Task: estimate the the study of adsorption in HSE06 (starting from r²SCAN's structures) result for the (001) face of Mn2O5Ti (Cmcm) (slab: large).
Answer: energy of adsorption of OH from the Heyd–Scuseria–Ernzerhof (HSE06) functional 1.56 eV

Task: estimate the the study of adsorption in HSE06 (starting from r²SCAN's structures) result for the (100) surface of Cr2WMo2O12 (Pbcn) (slab: large).
Answer: energy of adsorption of OH from the Heyd–Scuseria–Ernzerhof (HSE06) functional 1.30 eV